r²SCAN+rVV10 gives Zr(NMe2)4 adsorbed on Ge(100)-(2×1), with one Cl on each dimer atom (0.78 intact molecules per nm²) (remark: the gap nearly closes, so it's sensitive to the cell and method; at best metastable, as a reacted form is lower in r2SCAN+rVV10) a minimum nonbonded Zr(ads)···Cl(surf) distance of 4.02 angstrom and a largest change in d(Zr–N) from the free to the adsorbed molecule of 0.021 angstrom.